Simulation summary

Formula & Symmetry & Theory & Theoretical monolayer E_g,dir − E_g [eV] & IP of the freestanding monolayer [eV] & Work function difference ΔΦ between the two faces of a free-standing layer [eV] & Theoretical band gap increase from bulk to freestanding monolayer [eV] & Areal magnetization of an isolated monolayer [μB per nm²] \\
\hline
GeSbTe3 & No. 148 & vdW-DF-cx & 0.41 & 4.99 & 0.00 & 0.74 & 0 \\